First-principles data

Crystal & System & Functional & Remark & Energy change on moving the solute from a substitutional site in bulk NiSi to the most stable segregation site [eV] \\
\hline
NiSi (MnP-type), (011) twin boundary, Ti on Ni site & solute concentration at the boundary of 1 atom/0.66 nm² & RPBE & not checked against measurements & -0.30 \\